DFT results

the loss of one H atom from adsorbed NH2N to the Rh(100) surface, leaving NHN* and H* was studied in harmonic transition-state theory on r²SCAN+rVV10//rev-vdW-DF2 (remark: the same calculation in rev-vdW-DF2 missed its lab check on barriers), where its log10 k_fwd (s⁻¹) at 200 °C equals 5.6, its log10 k_fwd (s⁻¹) at 300 °C equals 6.6, its log10 k_fwd (s⁻¹) at 400 °C equals 7.4 and its log10 kb (s⁻¹ per site, unit coverages) at 300 °C equals 0.2.

the reaction (CH3)2NNH2* → CH3N(CH2)NH2* + H* on Ru(0001) precovered with 1.3 hfac per nm² (1.59 nm² cell, hfac: hexafluoroacetylacetonate) was studied in harmonic transition-state theory on rev-vdW-DF2 (remark: this method missed its lab check on clean surfaces' barriers; may be too fast, as any rise to the separated fragments isn't counted), where its log10 k_fwd (s⁻¹) at 200 °C equals 8.4, its log10 k_fwd (s⁻¹) at 300 °C equals 9.2 and its log10 k_fwd (s⁻¹) at 400 °C equals 9.8.

Within harmonic transition-state theory on RPBE//rev-vdW-DF2, the reaction Mo(PhEt)2* + O* → Mo(PhEt)* + cyclo[C(CH2CH3)(O)CHCHCHCHCH]* on Mo(110) precovered with 9.1 O per nm² (1.75 nm² cell, PhEt: ethylbenzene) (remark: includes a transfer of charge that depends on the cell, and is probably overstated; the path may rise further; only an estimate, as no saddle converged; may be too fast, as any rise to the separated fragments isn't counted) is found to have a common logarithm of the rate constant of the forward reaction in s⁻¹ per site, at 200 °C and unit coverages of -16.7, a common logarithm of the rate constant of the forward reaction in s⁻¹ per site, at 300 °C and unit coverages of -11.7 and a common logarithm of the rate constant of the forward reaction in s⁻¹ per site, at 400 °C and unit coverages of -8.1.